compound & symmetry & method & net magnetic moment μ [μ_B/atom] \\
\hline
Cs3LiCo2Br8 & P-3m1 & r2SCAN+U+rVV10 & 0.0 \\
MgMnSe2 & R3m & r2SCAN+rVV10 & 0.0 \\
Mn4Co4GeSi3 & Pm & r2SCAN & 1.3 \\
ScZrFe2Ge2C & Cm & r2SCAN & 0.0 \\
HfNbMn & Imma & r2SCAN & 0.0 \\
Y4Mg3 & P6/mmm & r2SCAN & 0.0 \\
Fe2WSi & P4/mmm & r2SCAN & 0.0 \\
Y3Ru8B6 & Fmmm & r2SCAN & 0.0 \\